Q: What does GGA-PBEsol give for Fe3Ni3C2 (P321) (1 + 1 superlattice) (remark: doubtful)?
A: The optical constant n at 589 nm is 2.510, the imaginary refractive index (589 nm) is 3.116 and the imaginary refractive index (193 nm) is 2.119.

Task: estimate the PET-OMAD-S+D3(BJ) (machine-learned potential) result for a sheet of NiO2 (two layers, parallel, O over a deeper O).
Answer: bilayer E_bind per unit area 0.413 J m-2

Task: estimate the GGA-PBEsol result for Ag3Pt (Pm-3m).
Answer: ΔEf 0.01 eV per atom

Q: What does SevenNet-l3i5 (machine-learned potential) give for NbCuNi (Imma) (1 + 1 superlattice)?
A: The Debye temperature from elastic constants is 377.7 K.

Task: estimate the GGA-PBEsol result for PdCuSe4 (P2/m).
Answer: electronic DOS in a window of about ±0.4 eV centered on the Fermi energy 0.460 states/eV per atom, shear modulus (VRH average) 28.77 GPa, Young's modulus (Voigt–Reuss–Hill average) 72.05 GPa, Γ-point frequency of the computational cell's topmost phonon branch 245.3 1/cm, Poisson's ratio from the Hill-averaged bulk and shear moduli 0.252 and longitudinal sound speed in the polycrystalline material 3.509 km s⁻¹

Task: estimate the PET-MAD-S 1.6 (machine-learned potential) result for ordered In2Te0.5S0.5 (Cm) (1 + 1 superlattice).
Answer: Debye temperature from elastic constants 174.9 K

Q: What does HSE give for Mg2YAg (F-43m)?
A: The ΔEf is -0.20 eV per atom.

Task: estimate the BEEF-vdW result for ordered ScFeSi0.75Ge0.25 (Pm) (remark: doubtful: it includes the strain energy of another functional's geometry).
Answer: ΔEf -0.61 eV per atom

Task: estimate the r²SCAN result for ordered Ag2PbSe1.5S1.5 (Cm) (2 + 2 superlattice).
Answer: atomic volume 27.1 Å³/atom

Q: What does GGA-PBEsol give for ordered IrSn0.5Ge0.5 (P-3m1) (4 + 4 superlattice)?
A: The electronic DOS in a window of about ±0.4 eV centered on the Fermi energy is 0.398 states/eV per atom.

Task: estimate the CAM-B3LYP result for K6OS2 (P-3m1).
Answer: photon energy at which the absorption coefficient reaches 10 μm⁻¹ 6.628 eV, reflectance at 589 nm 6.021 %, optical constant n at 589 nm 1.650, imaginary refractive index (589 nm) 0.000, optical constant n at 193 nm 2.005 and imaginary refractive index (193 nm) 0.096

Q: What does GGA-PBEsol give for CoRuCuAl2 (Pmn21) (2 + 2 superlattice)?
A: The atomic volume is 12.2 Å³/atom.

Task: estimate the r2SCAN+D4 result for CaCuBi (F-43m).
Answer: atomic volume 24.2 Å³/atom

Task: estimate the r²SCAN result for Hf2InC (R-3m).
Answer: crystal density 11.43 g/cm3, mean nearest-neighbour (NN) spacing 2.484 Å, lattice parameter a 3.314 Å, cell length c 22.16 Å and mean In–neighbor distance (12 nearest neighbors) 3.221 Å
Experiment gives Hf2InC (P63/mmc) a density of 11.57 g/cm³ (theoretical density from lattice parameters).

Q: What does GGA-PBEsol give for Sc3Ru2Fe (Cmmm)?
A: The atomic volume is 15.7 Å³/atom.

Q: What does r2SCAN+SOC give for ordered Mg0.5Cd0.5Y3Al2 (P4/mmm) (2 + 2 superlattice)?
A: The ΔEf is -0.41 eV per atom.